[rev-vdW-DF2] reaction Ta(Cp)* → Ta* + (Cp)* on Si-terminated TaSi2(10-12) precovered with 15.7 Si per nm², 1.53 nm² cell (remark: this method missed its lab check on clean surfaces' barriers; the layer has a lower arrangement that the search missed; the layer is metastable; DFT didn't follow the whole path; the clean surface's value is doubtful): change in transition-state energy from the clean surface, with both energies relative to the gas = 1.00 eV